First-principles data

F-43m SiGe containing 8.7×10²⁰ cm⁻³ of P_Ge defects (3.7% of Ge sites) (neutral dopants arranged periodically in an ordered alloy, fixed undoped r2SCAN cell, without spin-orbit interaction) was studied in TASK on r2SCAN geometries (remark: not checked against measurements; the Fermi level is uncertain), where its EF − E_CBM equals 0.252 eV.
the gas-phase reaction SnMe3Et → SnHMe3 + C2H4 was studied in transition-state theory on r2SCAN-D4//PBE0-D3(BJ) (remark: not checked against measurements), where its log10(k∞/s⁻¹) at 200 °C equals -21.3, its log10(k∞/s⁻¹) at 300 °C equals -15.2 and its log10(k∞/s⁻¹) at 400 °C equals -11.0.
Within PW6B95-D3(BJ)//ωB97X-D3(BJ), the bimolecular gas-phase exchange TiF4 + Si2H6 → TiHF3 + SiH3SiH2F (remark: not checked against measurements) is found to have a H(products) − H(reactants) at 298 K of 79.2 kJ/mol.
Within DFT-LDA, the anatase polymorph of TiO2 with 2 Ga and 1 W incorporated substitutionally at Ti sites for every 8 formula units (Cm symmetry, lowest in energy of the configurations tested, zero-stress cell, axes as in ideal anatase (a ≤ b), single domain at constant strain and 0 K) (remark: the same calculation in r2SCAN+rVV10 missed its lab check) is found to have a large-signal permittivity along b over ±1 MV/cm of 36.0, an induced polarisation along the b axis at 1 MV/cm, in the stiffer sense of 3.07 μC/cm², an energy stored per unit volume in a 1 MV/cm field along the stiffer of the ±b directions of 1.51 J/cm³, an induced dipole moment per unit volume at 1 MV/cm along the dielectrically softer sense of b of 3.13 μC/cm² and a Wst (1 MV/cm, E ∥ b, softer sense) of 1.56 J/cm³.